DFT results

Formula & Space group & System & Method & Theoretical E$_{P}$ at the smallest direct gap [eV] \\
\hline
HfTi2N3Br3 & Pmmn & gap: HSE06, wavelength: 589, thickness: 500 & r2SCAN+D3 & 0.00 \\